Simulation summary

Compound; Symmetry; System; Theory; Remark; Result
AuSe5Y6; C2/m; -; r2SCAN; -; calculated band gap 0.00 eV
Pt5S5Se4Te; P3m1; neutral S-on-Pt antisite (site 1 of 5), 45-atom cell; HISS; -; density of states within about 0.4 eV of the Fermi level 0.119 states/eV per atom
Mg2Zn5O7; Imm2; Hg substituting for Zn (site 1 of 3), 1 in 10; HSE06; doubtful: it includes the strain energy of another functional's geometry; substitution energy 3.11 eV
NiPd3Zn2(010); Cmmm; film 19.0 angstroms in thickness; PBEsol; -; surface energy 1.67 J/m2
F6KRh; R-3; -; PBEsol+DMFT; -; "largest lasting moment of a d shell in the paramagnet 1.672 μB; largest instantaneous moment of a d shell 2.035 μB"
RbSb2TlZn2; P-3m1; -; HSE06; -; calculated smallest direct gap 1.223 eV
Co2NiPt; P4/mmm; neutral Co on the Ni site, 32-atom supercell, elemental reference states; PBEsol; -; formation energy 0.07 eV
AlCuSTe(010); Cc; film 15.9 angstroms in thickness; PBEsol; -; calculated smallest direct gap 1.166 eV
MgZrZn2; -; (110) film, about 12 Å thick, with Ag for the outermost Mg; HSE12s; -; calculated band gap 0.00 eV
GeMoSi3W; P4/mmm; neutral Ge vacancy, calculated in a cell of 48 atoms; PBEsol; -; density of states within about 0.4 eV of the Fermi level 0.276 states/eV per atom
Ge2S3Se; Cm; P-on-S substitution (site 2 of 3), with 8.33% phosphorus; r²SCAN+rVV10; -; "net spin moment of the cell 1 μB; largest spin moment on one atom 0.462 μB"
Cu2Sb-type AlGeMn(100); -; film 5.8 angstroms in thickness; PET-OMat-S (machine-learned potential); -; surface energy 1.35 J/m2